Computed values

r²SCAN run on NaAl2Ge2 in P-3m1, trigonal finished: ρ_calc = 3.34 g cm⁻³, energy above the lowest-energy combination of other phases = 32 meV per atom, cohesive energy per atom = 3.33 eV per atom, DOS at EF = 0.38 per eV per atom
r²SCAN run on ZrB12 in Fm-3m, wavelength: 633, thickness: 10 finished: b* = -12, chroma in the L*a*b* color space = 12, fraction of incident solar radiation absorbed by a flat surface = 42 %, light transmittance τv of a layer of thickness 10 nm under daylight illumination = 61 %, hyperbolic window width ΔE = 0.00 eV, reflectance contrast between polarisations at 633 nm = 0 points
r2SCAN, of the electrons alone run on lithium metaplumbate in C2/m, monoclinic finished: refractive index n = 2.065, birefringence = 0.200
r²SCAN run on cesium tetraiodogallate in I-42m, tetragonal finished: electronic contribution to the dielectric constant from r2SCAN = 3.16
r²SCAN run on Li5NbAl2 in R-3m, rhombohedral finished: volume = 15.7 Å³ per atom
HSE06+D3 run on SrSn2P2 in R-3m, rhombohedral finished: theoretical bandgap energy = 0.00 eV
GGA-PBEsol run on Rb2K5BH4 in I-4m2 finished: ρ_calc = 1.21 g cm⁻³, DOS at EF = 0.43 per eV per atom
HSE run on Zn2(HPO3)2·5H2O in P-1, triclinic finished: theoretical minimum direct band gap = 7.11 eV
r²SCAN run on Sc2TcAg2 in P4/mmm, tetragonal finished: ρ_calc = 7.40 g cm⁻³, energy above the lowest-energy combination of other phases = 49 meV per atom, cohesive energy per atom = 4.26 eV per atom, DOS at EF = 0.50 per eV per atom
HSE run on KYO2 in P6_3/mmc, hexagonal finished: formation energy per atom = -2.84 eV per atom
r²SCAN run on strontium dialuminate in C2/c, monoclinic finished: electron band mass = 0.44 m_e
r²SCAN run on WSeBr4 in I4, tetragonal finished: electronic contribution to the dielectric constant from r2SCAN = 5.05